{"formula": "CdSn2Te2Se", "sg": "C2", "xc": "r2SCAN+SOC", "computed energy gap [eV]": 0.00}
{"formula": "BeZn3S4", "sg": "P-43m", "xc": "HSE", "computed energy gap [eV]": 4.04}